We ran MS2 on calcite-type CrBO$_{3}$ and found that its largest spin moment on one atom is 2.857 μB. We ran HSE06@PBE on a sheet of ReAg2Cl6 (R-3) (2 layers) and found that its largest spin moment on one atom is 2.159 μB. We ran PBE+D3(BJ) on a phosphorus substitutional on selenium in ordered AlSe$_{0.25}$S$_{0.75}$ (No. 156) (on 1 of 4 sublattice sites) and found that its largest spin moment on one atom is 0.194 μB. When Na$_{14}$Mn$_{2}$O$_{9}$ (No. 147) is calculated with AM05+U, the largest spin moment on one atom is 4.501 μB. We ran optB88-vdW on a 2D sheet of Ge$_{2}$RhVTe$_{6}$ and found that its largest spin moment on one atom is 1.906 μB. When a selenium substitutional on antimony in Na3As-type Rb$_{3}$Sb (on 1 of 6 sublattice sites) is calculated with HSE06, the largest spin moment on one atom is 0.006 μB. We ran r²SCAN on a (001)-oriented rutile VO$_{2}$ surface (4.3-Å-thick slab) and found that its largest spin moment on one atom is 0.919 μB. We ran mBJ on HfVO$_{4}$ (No. 31) and found that its largest spin moment on one atom is 0.920 μB. We ran BLYP on AuBe5-type HfNi$_{5}$ and found that its largest spin moment on one atom is 0.034 μB. When Ge substituting for As in zinc-blende InAs (F-43m) (1 in 16) is calculated with B3LYP, the largest spin moment on one atom is 0.232 μB. We ran PBEsol on a (10$\bar{1}$0)-oriented Mn$_{2}$NiO$_{3}$ surface (No. 164) (8.0-Å-thick slab) (remark: doubtful: differences from other cells or methods may come from unequal k-meshes, smearings or other settings) and found that its largest spin moment on one atom is 3.583 μB. In experiments on NiF2 (P42/mnm), the ordered moment is 2 μB (tetragonal, for Ni, 23 K). We ran PBEsol on rutile-type NiF$_{2}$ (remark: not the ground state) and found that its largest spin moment on one atom is 1.699 μB. We ran PBE on Cs$_{2}$MnHF$_{5}$ (No. 107) and found that its largest spin moment on one atom is 2.970 μB and its energy of mixing from Cs2MnF6 and Cs2MnH6 in the Fm-3m structure is -25.45 meV/atom. We ran revTPSS on Li$_{2}$FeTe$_{2}$ (No. 115) (remark: not the ground state) and found that its largest spin moment on one atom is 3.343 μB. We ran PBE on CoFe$_{2}$O$_{4}$ (No. 227) and found that its largest spin moment on one atom is 2.289 μB. We ran LDA on MgMn3F8 (Immm) and found that its largest spin moment on one atom is 4.824 μB.